According to PET-OMAD-S (machine-learned potential), GaB2NSb2 in P3m1 has a minimum optical phonon frequency ω_min at the Γ point (imaginary modes negative) of 61.07 cm^-1. According to HSE06, Sr3NF3 in P2_1/m (using the Ba3NF3 cell parameters) has a minimum optical phonon frequency ω_min at the Γ point (imaginary modes negative) of -55.53 cm^-1. According to r2SCAN, cadmium(II) selenide (CdSe) in P4_2/mnm has a minimum optical phonon frequency ω_min at the Γ point (imaginary modes negative) of 11.62 cm^-1. At the SevenNet-l3i5 (machine-learned potential) level, WRhAl in P3112 shows a minimum optical phonon frequency ω_min at the Γ point (imaginary modes negative) of 68.51 cm^-1. According to MACE-MPA-0 (machine-learned potential), VIr5 in P4/mmm (using the VPt5 cell parameters) has a minimum optical phonon frequency ω_min at the Γ point (imaginary modes negative) of 53.89 cm^-1. At the PBEsol level, LiMgTlO3 in Imm2 shows a minimum optical phonon frequency ω_min at the Γ point (imaginary modes negative) of 118.9 cm^-1, a mean clamped-ion dielectric constant of 5.378 and an isotropically averaged refractive index n(λ → ∞) of 2.319. According to PBEsol, PbGe3Si in Imm2 (-3% uniaxial strain along [010]) has a minimum optical phonon frequency ω_min at the Γ point (imaginary modes negative) of 27.69 cm^-1. According to PET-OMAD-S (machine-learned potential), Co4Ni4AsP3 in I4mm (at p = 2.5 GPa) has a minimum optical phonon frequency ω_min at the Γ point (imaginary modes negative) of 59.88 cm^-1.